First-principles data

r2SCAN+D3(BJ) predicts that AuZn$_2$InSe$_4$ [#121] has a theoretical energy gap of 0.27 eV.